Simulation summary

Within PBEsol+DMFT, AlCuNiTi (space group P6̄m2, hexagonal) (fixed ZrNiCuAl cell) is found to have a largest lasting moment of a d shell in the paramagnet of 0.254 μB, a largest instantaneous moment of a d shell of 1.658 μB and a mass enhancement of the quasiparticles of 1.251.